[PBEsol] AcBC2N2 (space group P-1): calculated density = 5.41 g/cm³
[r2SCAN] KLaP2S6 (space group P21): calculated density = 2.86 g/cm³, formation energy with respect to competing phases = 6 meV per atom, cohesive energy (E_coh) = 4.12 eV/atom
[r2SCAN] GdLuAsS (space group R3m): calculated density = 8.14 g/cm³, cohesive energy (E_coh) = 5.52 eV/atom, density of states at the Fermi level = 0.31 per eV per atom
[r²SCAN+U] Be2MnF6 (space group C2/c): calculated density = 2.91 g/cm³, formation energy with respect to competing phases = 18 meV per atom
[PBE] BaGe(BO3)2 (space group R-3): calculated density = 4.49 g/cm³, formation energy with respect to competing phases = 37 meV per atom, cohesive energy (E_coh) = 6.04 eV/atom
[r²SCAN+rVV10] Tl4BiO2F3 (space group P4/nmm): calculated density = 8.90 g/cm³, cohesive energy (E_coh) = 3.56 eV/atom
[r2SCAN] Li3VH6 (space group R-3): calculated density = 1.42 g/cm³, formation energy with respect to competing phases = 95 meV per atom, cohesive energy (E_coh) = 2.61 eV/atom
[r²SCAN+rVV10] Cr3SeI7 (space group P3m1): calculated density = 5.42 g/cm³, formation energy with respect to competing phases = 31 meV per atom, cohesive energy (E_coh) = 2.83 eV/atom
[r²SCAN+rVV10] Rb2CuTaSe4 (space group C2): calculated density = 5.03 g/cm³, cohesive energy (E_coh) = 4.23 eV/atom
[r²SCAN+U] Pb3VO5 (space group Cmcm): calculated density = 8.09 g/cm³, formation energy with respect to competing phases = -15 meV per atom
[r2SCAN] FeRuP (space group Pnma): calculated density = 8.00 g/cm³, cohesive energy (E_coh) = 5.20 eV/atom, density of states at the Fermi level = 0.194 per eV per atom
[r²SCAN+rVV10] potassium hexachlorotantalate(IV) (space group I4/mmm): calculated density = 3.32 g/cm³, formation energy with respect to competing phases = 7 meV per atom, cohesive energy (E_coh) = 3.96 eV/atom; vs experiment: K2TaCl6 (phase not stated): density 3.017 g/cm³
[r²SCAN+rVV10] Na2GeP2Se6 (space group C2/m): calculated density = 3.83 g/cm³, formation energy with respect to competing phases = 121 meV per atom, cohesive energy (E_coh) = 3.13 eV/atom
[r2SCAN] ErMo2O7 (space group I4/mmm): calculated density = 6.46 g/cm³, formation energy with respect to competing phases = 177 meV per atom, density of states at the Fermi level = 0.11 per eV per atom
[r²SCAN+U] KRuWO6 (space group Ima2): calculated density = 5.23 g/cm³, formation energy with respect to competing phases = 17 meV per atom
[r²SCAN+rVV10] Y3Ag3Sn2Se8 (space group R-3m): calculated density = 6.17 g/cm³, formation energy with respect to competing phases = 45 meV per atom, cohesive energy (E_coh) = 4.34 eV/atom